Calculated properties

Q: What does DFT-LDA give for ScBiV2O8 (space group I-4m2)?
A: The volume is 12.4 Å^3/atom.

Task: estimate the DFT (PBEsol) result for NbTiSi (space group P-62m).
Answer: formation enthalpy -0.73 eV per atom

Task: estimate the r2SCAN meta-GGA result for MgCd7SSe7 (space group P3m1) (-1.5% biaxial strain in the (0001) plane).
Answer: wavenumber of the lowest-lying optical phonon at the Brillouin zone centre (negative if imaginary) 17.04 1/cm

Q: What does PBEsol+SOC give for TiAg3 (space group P63/mmc) (+2% biaxial strain in the (0001) plane, other dimensions held)?
A: The average DOS within approximately ±0.2 eV of the Fermi level is 1.036 states/eV per atom, the maximum atom-resolved spin moment is 0.709 μB and the magnitude of the largest atomic orbital magnetic moment is 0.007 μB.

Q: What does DFT (PBEsol) give for ordered Sn0.5Ge0.5S2 (space group I-4)?
A: The hole effective mass m_h* harmonically averaged over directions is 0.568 m0, the shear modulus (VRH average) is 9.98 GPa, the aggregate Young's modulus Y (VRH) is 24.93 GPa, the elastic modulus C11 is 30.82 GPa and the elastic modulus C12 is 0.14 GPa.

Q: What does r2SCAN meta-GGA give for Ca2CuO3 (space group Immm) (-2% uniaxial strain along [100])?
A: The average DOS within approximately ±0.2 eV of the Fermi level is 0.115 states/eV per atom, the energy relative to the unstrained structure is 2.887 meV atom⁻¹ and the uniaxial normal stress (compression negative) is -3.800 GPa.

Task: estimate the DFT-LDA result for Sn6PbSi3 (space group R3m) (on the lattice of Sn6GeSi3).
Answer: average DOS within approximately ±0.2 eV of the Fermi level 0.193 states/eV per atom

Task: estimate the r2SCAN+SOC result for Cd2AgZn (space group P4mm) (on the lattice of Au2AgZn) (remark: doubtful).
Answer: average Fermi velocity 12.62 10⁵ m/s

Q: What does DFT (PBEsol) give for TiNbAs (space group P4/nmm)?
A: The volume is 16.4 Å^3/atom.

Q: What does r2SCAN meta-GGA give for BaAg2Te2 (space group I4/mmm)?
A: The shear modulus (VRH average) is 14.91 GPa, the aggregate Young's modulus Y (VRH) is 40.08 GPa, the elastic modulus C11 is 76.48 GPa, the elastic modulus C12 is 19.03 GPa and the elastic modulus C13 is 30.04 GPa.

Task: estimate the HSEsol+SOC result for TiW2Al2 (space group P4/mbm).
Answer: average DOS within approximately ±0.2 eV of the Fermi level 0.192 states/eV per atom

Task: estimate the HISS result for Ca2RuNiGe2 (space group P-4m2).
Answer: volume 19.5 Å^3/atom

Task: estimate the B3LYP result for Pb2CdO2I2 (space group C2/m).
Answer: theoretical energy band gap 3.51 eV

Task: estimate the DFT (PBEsol) result for Co4GaAlSn2 (space group Pmmm).
Answer: formation enthalpy -0.15 eV per atom

Task: estimate the HSE06 hybrid DFT result for RbF2 (space group I4/mmm) (on the lattice of CsF2).
Answer: wavenumber of the lowest-lying optical phonon at the Brillouin zone centre (negative if imaginary) 49.12 1/cm

Q: What does vdW-DF-cx give for Mg2Cd5Te7 (space group R3m) (remark: doubtful: it includes the strain energy of another functional's geometry)?
A: The formation enthalpy is -0.46 eV per atom.

Q: What does DFT-LDA give for Mg4PtCu (space group I422) (remark: doubtful)?
A: The average DOS within approximately ±0.2 eV of the Fermi level is 0.426 states/eV per atom.

Q: What does DFT (PBEsol) give for Ta2CrCu (space group Fm-3m) (remark: without LO-TO splitting)?
A: The ω_max(Γ) is 242 1/cm.

Q: What does DFT (PBEsol) give for HgZn2Se3 (space group Imm2)?
A: The volume is 24.3 Å^3/atom.

Q: What does PET-MAD-S 1.6 (machine-learned potential) give for Hf2CSe (space group R-3m)?
A: The volume is 16.0 Å^3/atom.

Task: estimate the HSE06 hybrid DFT result for NbVO5 (space group Ama2) (+1.2% biaxial strain in the (001) plane).
Answer: theoretical minimum direct energy gap 3.470 eV

Q: What does r2SCAN meta-GGA give for Pd4CuAl3 (space group P4/mmm)?
A: The average DOS within approximately ±0.2 eV of the Fermi level is 0.332 states/eV per atom.

Task: estimate the DFT (PBEsol) result for YNi3Zn2 (space group Cmmm).
Answer: formation enthalpy -0.41 eV per atom

Task: estimate the DFT (PBEsol) result for Mg2TaN3 (space group C2/m).
Answer: B_0 194 GPa

Task: estimate the mTASK result for MoN2 (space group P-6m2) (at 10 GPa).
Answer: theoretical energy band gap 1.13 eV

Task: estimate the WC result for Sr3SbBr3 (space group Pm-3m) (remark: without LO-TO splitting).
Answer: ω_max(Γ) 162 1/cm

Task: estimate the HSE06 hybrid DFT result for Y2ScInN4 (space group Cmmm) (at 4 GPa).
Answer: theoretical energy band gap 1.89 eV

Task: estimate the HSE06 hybrid DFT result for Ba3Pd3Zn3GaSi2 (space group Cm).
Answer: average DOS within approximately ±0.4 eV of the Fermi level 0.406 states/eV per atom

Task: estimate the rev-vdW-DF2 result for Li2ScBiTe4 (space group P2/m).
Answer: wavenumber of the lowest-lying optical phonon at the Brillouin zone centre (negative if imaginary) 31.33 1/cm

Q: What does PET-OMat-S (machine-learned potential) give for Au2AgSn (space group P4/mmm)?
A: The elastic modulus C44 is 21.37 GPa and the Voigt-Reuss-Hill Poisson ratio ν_VRH is 0.414.

Q: What does SOGGA give for MgHg3SeTe3 (space group R3m) (-1.6% biaxial strain in the (0001) plane) (remark: without LO-TO splitting)?
A: The ω_max(Γ) is 265 1/cm.

Q: What does DFT (PBEsol) give for Sc3Ni2Zn (space group P4/mmm) (-2.4% biaxial strain in the (100) plane)?
A: The volume is 15.8 Å^3/atom.